First-principles data

The band of the rock of CH2 bonded to C and O (the highest in wavenumber of 3 such; one mode per cell) at the reacting site after the step O-HfCl3* + glycol → O-HfCl2(OCH2CH2OH)* + HCl (earlier: HfCl4 binds at O-H and loses Cl as HCl) on hydroxylated (101) face of α-cristobalite SiO2 with 4.9 OH nm⁻² present as single silanols (lateral cell size 1.6 nm²) was studied in rev-vdW-DF2 (remark: not checked against measurements; the product may have lower forms), where its IR band intensity per simulation cell (electric field along the surface normal) equals 0.1 km/mol.
The band of the Hf-O stretch of O bonded to two Al and Hf (mixed with the Al-O stretch of O bonded to two Al and Hf; one mode per cell) at the reacting site before the step O-H* + O-HfCl3* → (O)2HfCl2* + HCl (earlier: HfCl4 binds at O-H and loses Cl as HCl) on surface-hydroxylated α-Al2O3(0001) with bridge-bonded OH at an areal density of 15.3 nm⁻² (lateral cell size 1.4 nm²) was studied in PBEsol (remark: not checked against measurements; rough, from few k-points), where its total in-plane IR intensity per cell (both components added) equals 350 km/mol.
The band of the O-H stretch of OH bonded to two La (one mode per cell) at the reacting site after the step O-H* + HfCl4 → O-HfCl3* + HCl on hydroxylated hexagonal La2O3(0001) with 10.0 × 10¹⁴ OH per cm² (lateral cell size 1.2 nm²) was studied in r²SCAN+rVV10 (remark: not checked against measurements; one of several forms of this termination; the product may have lower forms), where its IR band intensity per simulation cell (electric field along the surface normal) equals 7.2 km/mol.
The band of the bend of OH bonded to two Hf (mixed with the symmetric Hf-O stretch of O bonded to two Hf; the 5th highest in wavenumber of 5 such; one mode per cell) at the reacting site after the step O-H* + (O)2HfCl2* → (O)3HfCl* + HCl (earlier: HfCl4 binds at O-H and loses Cl as HCl, then the grafted group loses Cl as HCl to another O-H; one surface proton had also moved) on hydroxylated monoclinic HfO2(001), with 7.6 bridging OH per nm² (1.1 nm² cell) was studied in r²SCAN+rVV10 (remark: not checked against measurements; the product may have lower forms; less sure, as it couples to atoms that were held), where its IR band intensity per simulation cell (electric field along the surface normal) equals 47 km/mol.
Within rev-vdW-DF2, the band of the C-H stretch of CH bonded to two C and Ru (4 modes per cell) at the reacting site after the step C5H5* → C5H4* + H* (earlier: Cp is adsorbed alone) on clean Ru(0001) surface (lateral cell size 1.0 nm²) (remark: not checked against measurements; the product may have lower forms) is found to have an IR band intensity per simulation cell (electric field along the surface normal) of 0.2 km/mol.
Within PBEsol, the band of the Si-N stretch of NH2 bonded to Si (mixed with the motion of the slab's own bonds; 4 modes per cell) at the reacting site before the step N-H* + Hf(MeCp)2Me(OMe) → N-Hf(MeCp)2(OMe)* + CH4 on β-Si3N4(0001) functionalized with NH2 at 6.0/nm² and NH at 6.0/nm² (lateral cell size 1.5 nm²) (remark: not checked against measurements) is found to have an IR band intensity per simulation cell (electric field along the surface normal) of 69 km/mol.
The band of the bend of GeH bonded to Ge and two Si (2 modes per cell) at the reacting site after the step GeH4(g) → GeH3* + H* (at two bonded surface atoms (bare Ge and bare Ge)) on otherwise hydrogen-covered silicon (110) face (lateral cell size 1.3 nm²) was studied in PBEsol (remark: not checked against measurements; the product may have lower forms; rough, from few k-points), where its total in-plane IR intensity per cell (both components added) equals 550 km/mol.
The band of the bend of OH bonded to Ga and W (the higher in wavenumber of 2 such; one mode per cell) at the reacting site after the step O-H* + WF6 → O-WF5* + HF on amorphous InGaZnO4 with 6.9 OH/nm² (lateral cell size 1.2 nm²) was studied in rev-vdW-DF2 (remark: not checked against measurements; one small patch, and a learned potential made the glass; the product may have lower forms), where its IR band intensity per simulation cell (electric field along the surface normal) equals 15 km/mol.
Within HSE06-D3(BJ), the band of the bend of NH bonded to three Al (the 4th highest in wavenumber of 4 such; one mode per cell) at the reacting site after the step N-H* + HfCl4 → N-HfCl3* + HCl on AlN(10-10), with one NH2 on each top Al and one H on each top N (0.9 nm² cell) (remark: not checked against measurements; this method's intensities are noisy here, and weak ones by twofold or more; the product may have lower forms) is found to have an IR band intensity per simulation cell (electric field along the surface normal) of 2.7 km/mol.
The band of the symmetric Si-C stretch of CH3 bonded to Si (one mode per cell) at the reacting site after the step SiMe3(NMe2) → SiMe3* + NMe2* on Mo(110)-(2×1)-O surface, 0.5 ML O in threefold hollows (lateral cell size 1.1 nm²) was studied in rev-vdW-DF2 (remark: not checked against measurements; the product may have lower forms), where its IR band intensity per simulation cell (electric field along the surface normal) equals 0.3 km/mol.
The band of the Ga-O stretch of OH bonded to Ga (mixed with the antisymmetric Ga-O stretch of OH bonded to two Ga; the 3rd highest in wavenumber of 3 such; 2 modes per cell) on hydroxyl-terminated beta-Ga2O3(010) with 5.8 terminal and 5.8 bridged OH per nm² (lateral cell size 1.4 nm²) was studied in r²SCAN+rVV10 (remark: not checked against measurements; noisy force constants), where its IR band intensity per simulation cell (electric field along the surface normal) equals 8.7 km/mol.